| compound | space group | system | functional | remark | calculated VBM–CBM gap [eV] |
|---|---|---|---|---|---|
| NaIBr3 | P-1 | - | N12-SX | - | 2.62 |
| Na2ThF6 | P321 | (10-10) surface, 10.4 Å film | DFT-HSE06 | - | 8.56 |
| YbPdZn | - | slab cut parallel to the (001) plane, about 8 Å thick, with La for the outermost Yb | DFT-PBEsol | - | 0.00 |
| sodium hydrogen difluoride (001) surface | Pnnm | 10.3 Å film | DFT-PBEsol | - | 6.67 |
| Ba2Zn | I4/mmm | (110) surface, 8.6 Å film | DFT-HSE06 | - | 0.00 |
| Cu2InSn | Pmmn | (001) surface, 14.3 Å film | DFT (LDA) | - | 0.00 |
| TiPt5 | - | slab cut parallel to the (100) plane, about 10 Å thick, with Cu for the outermost Pt | DFT-r2SCAN | - | 0.00 |
| W2SnTe2S2Se2 | - | 2D sheet | HSEsol | - | 0.00 |
| Ti2Cu3Si (10-10) surface | P6_3/mmc | 4.2 Å film | DFT-PBEsol | - | 0.00 |
| ordered NbW0.8Mo0.2 (101) surface | P4/mmm | 9.4 Å film | HISS | - | 0.00 |
| Cs2RuCl4Br2 | I4/mmm | - | AM05 | - | 0.00 |
| MgSc3Fe2 (110) surface | P4/mmm | 4.4 Å film | DFT-HSE06 | - | 0.00 |
| Ni3InAl2 | P4/mmm | - | DFT (LDA) | - | 0.00 |
| RbNbCl6 (11-20) surface | R-3 | 4.7 Å film | N12-SX | - | 3.74 |
| Bi3Te4 | R-3m | - | rVV10 | - | 0.00 |
| LaIrRhSnP | P4/nmm | - | HSE12 | - | 0.00 |
| CsICl6 | R-3m | - | DFT-HSE06 | - | 3.12 |
| ordered Sc2SiTe0.5Se0.5 | P2/m | - | DFT-HSE06 | - | 0.00 |
| Rb2VSe5 (001) surface | C2 | 9.8 Å film | PBEsol+DMFT | not the ground state | 0.00 |
| La4SnSe3 (100) surface | I4/mmm | 9.2 Å film | HISS | - | 0.00 |
| Zr2Ni2In | Cmmm | (110) surface, 15.0 Å film | DFT-r2SCAN | - | 0.00 |
| Mg3HfTi2Pd6 | Cmmm | - | DFT-HSE06 | - | 0.00 |
| lithium cadmium borate (001) surface | P-1 | 16.5 Å film | DFT-HSE06 | - | 4.25 |
| Ag2CdGeTe4 | I-4 | - | DFT-HSE06 | - | 0.86 |